With r²SCAN, we obtain for Mg<sub>5</sub>Pd<sub>4</sub>Zn<sub>4</sub> (I4/m) a colour CIELAB (L*) of 87, a colour CIELAB (a*) of 5, a colour CIELAB (b*) of 2 and a colour CIELAB (C*) of 6.
With r²SCAN, we obtain for Sc<sub>4</sub>SiSeS<sub>2</sub> (P2/m) a colour CIELAB (L*) of 68, a colour CIELAB (a*) of -4, a colour CIELAB (b*) of 7 and a colour CIELAB (C*) of 8.
With r²SCAN, we obtain for HfCoIrGa (F-43m) a colour CIELAB (L*) of 71, a colour CIELAB (a*) of 0.00, a colour CIELAB (b*) of -5 and a colour CIELAB (C*) of 5.
Calculations on Ta<sub>7</sub>Ir (Pm-3) with r²SCAN yield a colour CIELAB (L*) of 82, a colour CIELAB (a*) of 0.00, a colour CIELAB (b*) of -1 and a colour CIELAB (C*) of 1.
With r²SCAN, we obtain for CaHfRu<sub>6</sub>B<sub>4</sub> (Pmmm) a colour CIELAB (L*) of 73, a colour CIELAB (a*) of 7, a colour CIELAB (b*) of 1 and a colour CIELAB (C*) of 7.
Calculations on Rh6SnSb (Fm-3m) with r²SCAN yield a colour CIELAB (L*) of 83, a colour CIELAB (a*) of 0.00, a colour CIELAB (b*) of -2 and a colour CIELAB (C*) of 2.
With r²SCAN, we obtain for La<sub>5</sub>Cu<sub>2</sub>Ga<sub>5</sub> (C2/m) a colour CIELAB (L*) of 78, a colour CIELAB (a*) of 1, a colour CIELAB (b*) of 2 and a colour CIELAB (C*) of 2.
With r²SCAN, we obtain for Fe<sub>4</sub>Rh (C2/m) a colour CIELAB (L*) of 79, a colour CIELAB (a*) of 1, a colour CIELAB (b*) of 3 and a colour CIELAB (C*) of 3.